First-principles data

## Ca2SnN (Cmcm)
r2SCAN meta-GGA results
density: 4.08 g cm⁻³
energy above the lowest-energy combination of other phases: 13 meV atom⁻¹
atomization energy per atom: 3.92 eV atom⁻¹
total DOS at the Fermi energy: 0.16 per eV per atom

## Mo3B2(110) grown on MgO2H2(0001)
r²SCAN+rVV10 results
d_min (film–substrate): 2.20 Å
interfacial dipole: 3.52 eV

## NbRu(111) grown on AlGaN2(100) [wurtzite (11-20)]
r²SCAN+rVV10 results
remark: this method failed a lab check: work of separation
work of interfacial separation: 3.58 J/m2

## Bi2Se3(0001) grown on Ag3AsSe3(11-20)
r²SCAN+rVV10 results
work of interfacial separation: 0.299 J/m2
d_min (film–substrate): 2.67 Å
interfacial dipole: -0.469 eV

## Hg0.6875Zn0.3125Se0.125Te0.875/Mg0.4375Hg0.5625Te, strained to CdTe (001)
HSE06 with spin–orbit coupling results
conduction band offset Ec(second layer) − Ec(first layer): 0.538 eV
valence band offset Ev(first layer) − Ev(second layer): 0.361 eV
calculated band gap Eg of the first layer: 0.0683 eV
calculated band gap Eg of the second layer: 0.968 eV

## Au(111) grown on CuPN2(110)
r²SCAN+rVV10 results
d_min (film–substrate): 2.28 Å
interfacial dipole: -0.0268 eV

## NH4NaLi2Lu2Be2ScF17 (R3)
r2SCAN meta-GGA results
density: 4.13 g cm⁻³
atomization energy per atom: 5.00 eV atom⁻¹

## Hf5Te4(110) grown on SrZn2P2(0001)
r²SCAN+rVV10 results
remark: this method failed a lab check: work of separation
work of interfacial separation: 0.891 J/m2

## monolayer InSe on RuO2(110)
r²SCAN+rVV10 results
work of adhesion W_adh for rigid separation: 0.385 J/m2
interface distance d: 2.27 Å
work function Φ of the contact: 5.46 eV
ΔE_vac on adding the sheet: -0.256 eV

## rhombohedral Al2O3(01-12) grown on SrZnF4(101)
r²SCAN+rVV10 results
work of interfacial separation: 1.86 J/m2
d_min (film–substrate): 1.79 Å
interfacial dipole: 0.372 eV

## PbZrO3(001) grown on KN3(001)
r²SCAN+rVV10 results
work of interfacial separation: 0.789 J/m2
d_min (film–substrate): 2.46 Å
interfacial dipole: 0.0606 eV

## Ta-ended Ta2AlC(0001) with a Na(110) overlayer
r²SCAN+rVV10 results
work of separation (WoS): 1.58 J/m2
min(W_sep, 2γ_metal): 0.526 J/m2
contact angle (CA): 0 degrees
interface spacing: 2.87 Å